## the reaction HCOOH* → HCO* + OH* on Ru(0001) precovered with 2.0 CH2CHCHCH2 per nm², 1.02 nm² cell
r2SCAN+rVV10//rev-vdW-DF2 results
remark: the same calculation in rev-vdW-DF2 missed its lab check on clean surfaces' barriers
activation energy from the adsorbed reactant: 0.29 eV
transition-state destabilization relative to the clean surface, both energies referenced to the gas (positive = less stable): 0.10 eV

## dissociation of adsorbed SiFCH3 into adsorbed SiCH3 and F on Pt(111)
optB88-vdW//rev-vdW-DF2 results
remark: the same calculation in rev-vdW-DF2 missed its lab check; the top lies below the separated reactants or products
activation energy from the adsorbed reactant: 1.48 eV